DFT results

[r2SCAN] GeSb2SeSnTe4 (Cm, monoclinic) (remark: doubtful: the cell and its end members may not have kept one structure): energy of mixing from Ge2Sb2SeTe4 and Sn2Sb2SeTe4 in the Cm structure = 8.726 meV/atom